DFT results

Q: What does hybrid DFT (HSE06) give for BeO [P42/mnm] (-2% uniaxial strain along [110])?
A: The strain averaged over the two transverse directions is 0.384 %.

Task: estimate the DFT (PBEsol) result for Nb11Os [Immm] (at 3 GPa) (remark: without LO-TO splitting).
Answer: highest phonon wavenumber at q = 0 (without LO–TO splitting) 247 cm-1

Q: What does hybrid DFT (HSE06) give for rhombohedral Sn₃C [R3̄m] (remark: doubtful: it includes the strain energy of another functional's geometry)?
A: The enthalpy of formation is 0.8 eV/atom.

Q: What does hybrid DFT (HSE06) give for hexagonal Fe₂Ge (remark: doubtful)?
A: The lowest q = 0 optical phonon frequency ν_opt (minus sign if imaginary) is -184.2 cm-1.